First-principles data

Crystal, Space group, Case, Method, Remark, Result
hexagonal Ta5N6, "P63/mcm, hexagonal", V_N–H complex, r2SCAN+rVV10 on rescaled r2SCAN geometries, "not checked against measurements; the real crystal is probably full of vacancies, unlike this ideal one", log10 of the vacancies per host atom needed to trap half of the H (100 °C) -17.6; log10 of the vacancies per host atom needed to trap half of the H (400 °C) -10.0; log10 of the vacancies per host atom needed to trap half of the H (800 °C) -6.5
pristine GaP(110), -, "reaction H2S(g) → SH* + H* (dissociative adsorption; SH goes to the Ga atom and H to the P atom) at two bonded surface atoms (bare Ga and bare P), slab area 1.25 nm² per cell", RPBE//r2SCAN+rVV10, not checked against measurements, adsorption energy before reaction (negative if bound) -0.33 eV; reaction energy (from the separated reactants to the product) -0.61 eV